Calculated properties

[SG4] GaPdNb (Fmm2): density of states within about 0.4 eV of the Fermi level = 0.418 states/eV per atom
[PET-MAD-S 1.6 (machine-learned potential)] zircon-type lutetium orthovanadate, +1% uniaxial strain along [110]: energy relative to the unstrained cell = 0.289 meV/atom, uniaxial stress, positive in tension = 0.716 GPa
[HISS] L12 Pt3V, +3% uniaxial strain along [001], other dimensions held: net moment = 0.3 μB/atom; vs expt.: unstrained Pt3V (Cu3Au type, Pm-3m): saturation moment per atom = 0.0253 μB (atomically ordered)
[PBEsol] HgMgS2 (R-3m), +0.5% biaxial strain in the (0001) plane: lowest optical phonon at the zone centre (negative if imaginary) = 83.00 cm⁻¹, mean electronic relative permittivity = 5.985, long-wavelength refractive index (mean over directions) = 2.446, birefringence (extraordinary less ordinary index) = 0.900
[PBEsol] Zn4CaO5 (I4/mmm) (remark: without LO-TO splitting): top optical phonon = 557 cm-1
[MACE-MPA-0 (machine-learned potential)] WAlInO6 (P-31c): volume = 11 Å³/atom
[PBEsol] NiZr2La (P4/mmm): energy of formation = -0.1 eV/atom
[HSE06] MnMgC2O6 (R-3), -1% biaxial strain in the (10-10) plane: lowest optical phonon at the zone centre (negative if imaginary) = 177.2 cm⁻¹
[PBEsol] Cs2LaKI6 (R3): calculated smallest direct gap = 3.414 eV
[MACE-MPA-0 (machine-learned potential)] Cu8Ag (I4/mmm): elastic constant C44 = 71.49 GPa, Poisson's ratio (Hill average) = 0.341, longitudinal speed of sound in a polycrystal = 4.541 km/s, transverse speed of sound in a polycrystal = 2.232 km/s, elastic Debye temperature = 319.5 K
[PBE0-1/3] Cd4Mg2STe5 (P3m1): calculated smallest direct gap = 2.889 eV
[LAK] V4Si3Ge (R3) (remark: doubtful: it includes the strain energy of another functional's geometry): energy of formation = -0.3 eV/atom
[PBEsol] AlGeO3 (P-31m): hole mass (harmonic mean over directions) = 0.644 m_e, shear modulus (Hill average) = 70.96 GPa, Young's modulus (Hill average) = 181.3 GPa, elastic constant C11 = 310.3 GPa, elastic constant C12 = 86.85 GPa
[GFN1-xTB (tight binding)] Al2Ga3BP6 (P3m1) (remark: without LO-TO splitting): top optical phonon = 640 cm-1
[LDA+U] Mo2CrS2Se4 (P3m1) (remark: not the ground state; doubtful): calculated band gap = 0.0 eV
[LDA] WTa5 (P-3m1), at 16 GPa: volume = 16 Å³/atom
[r²SCAN+D3(BJ)] VHf2S2Se4 (P3m1): volume = 23 Å³/atom
[HSE06] AgPd5Se (P4/mmm): lowest optical phonon at the zone centre (negative if imaginary) = 82.45 cm⁻¹
[HSE06] GaIn3SbAs3 (Amm2): calculated band gap = 0.4 eV
[HSE06] AsNO (I212121): volume = 15 Å³/atom
[PBEsol on HSE06 bands with spin–orbit coupling] GaInN2 (I-42d), -1% biaxial strain in the (001) plane: electron mobility at 300 K (mean over directions) = 2078 cm²/(V s), electron mobility at 300 K (in the strained plane, on average) = 2133 cm²/(V s), electron mobility at 300 K (normal to the strained plane) = 1967 cm²/(V s), hole mobility at 300 K (mean over directions) = 67.30 cm²/(V s), hole mobility at 300 K (in the strained plane, on average) = 67.11 cm²/(V s), hole mobility at 300 K (normal to the strained plane) = 67.67 cm²/(V s)
[r²SCAN] cubic perovskite CsMgCl3 (Pm-3m), at 2 GPa: static permittivity = 7
[rVV10] Ca2K3F7 (I4/mmm): calculated smallest direct gap = 5.817 eV
[r²SCAN] RuW3 (Pm-3n), on the lattice of Ta3Ru: density of states within about 0.2 eV of the Fermi level = 1.117 states/eV per atom
[r²SCAN] Cu4RhTi (F-43m): electron-phonon coupling constant λ = 0.327, electrons' mean free path at 300 K = 4.218 nm
[PBEsol] AuTa (Cmme) (remark: without LO-TO splitting): top optical phonon = 185 cm-1
[rev-vdW-DF2] Be3Fe (P4/mmm) (remark: not the ground state): volume = 8 Å³/atom
[LDA] RhNbTaTi (F-43m), on the lattice of TiTaMoRh (remark: doubtful): mean Fermi velocity = 3.346 10⁵ m/s
[HSE06] VCdInBr6 (P312), on the lattice of InMnVBr6: net moment = 0.2 μB/atom
[HSE06] MgCa3O4 (Pmmm): calculated smallest direct gap = 5.687 eV
[PBEsol] Al2CuAgO4 (P-6m2), -2.4% biaxial strain in the (0001) plane: calculated smallest direct gap = 2.000 eV
[PBEsol] ZnCdSSe (Cm): lowest optical phonon at the zone centre (negative if imaginary) = 32.91 cm⁻¹